Simulation summary

At the phonons alone in r²SCAN, at 300 K level, Sc2NS (R-3m) (spin-orbit: if heavy) shows a ρph(300 K) of 25.30 uOhm cm and a r2SCAN electron mean free path at 300 K, including any spin-orbit correction of 6.0 nm.

According to DFT-r2SCAN, HoRhGe (Pnma) has an intrinsic London penetration depth from r²SCAN, with any correction for spin-orbit coupling of 76 nm, a clean-limit coherence length (r2SCAN, with any SOC correction) of 2033 nm, an electron–phonon coupling constant times mean square phonon energy (r2SCAN, including any spin–orbit correction) of 92 meV² and a logarithmic average phonon frequency ω_log of 12.6 meV.

According to DFT-r2SCAN, the ordered Sn0.75Si0.25O2(001) surface (Immm, orthorhombic) has a VBM depth below vacuum of 7.5 eV.

At the DFT-r2SCAN level, Pt3Si2 (I4/mmm, tetragonal) shows an average volume per atom of 14 A^3/atom.

According to DFT-r2SCAN, the (041) surface of Rb3Tl3Bi2 (Cmcm) has a vacuum work function of 2.5 eV.

According to r²SCAN+rVV10, K2PdS2 (Immm, orthorhombic) has a mass per unit volume of 3.50 g/cm^3, a ΔE vs. competing phases of -83 meV atom⁻¹ and a cohesive energy (E_coh) of 3.57 eV/atom.

At the DFT-r2SCAN level, the InAlTe3(010) surface (Cc, monoclinic) shows a γ_surf of 0.3 J m⁻².

According to DFT-r2SCAN, Tm3CrO6 (R-3, rhombohedral) (remark: 4f moments left out; the magnetic order is undecided) has a largest local moment of 2.48 Bohr magnetons, a volume magnetization μ0M of 0.27 T and an energy change from FM to the most stable non-FM ordering of 0.0 meV per magnetic atom.

According to AMSET without the carriers' screening of phonons (r²SCAN's bands fitted to HSE06's, with spin-orbit coupling), Bi2Te2Se (R-3m, rhombohedral) (temperature: 600, bands: hse06, carriers: holes, doping: 19) has a relative contribution of polar optical phonons to hole scattering in the pure crystal at 600 K of 72 %, an inverse hole lifetime due to polar phonons in the impurity-free crystal at 600 K of 90.2 per ps, a hole conductivity σp from AMSET (10¹⁹ holes/cm³, 600 K) of 133 S/cm and a p-type Seebeck coefficient S (10¹⁹ cm⁻³, 600 K, AMSET) of 326 μV/K.

At the DFT-r2SCAN level, the (310) surface of MgZn2Se3 (Cmc21) shows a γ_surf of 0.4 J m⁻².

At the DFT-r2SCAN level, Zr8O3N (C2/m, monoclinic) shows a mass per unit volume of 6.77 g/cm^3, a ΔE vs. competing phases of 56 meV atom⁻¹, a cohesive energy (E_coh) of 6.68 eV/atom and a Fermi-level density of states of 0.27 per eV per atom.

According to r²SCAN+rVV10, the Sr2Bi2O2S3(31-1) surface (C2/m, monoclinic) has a γ_surf of 0.6 J m⁻².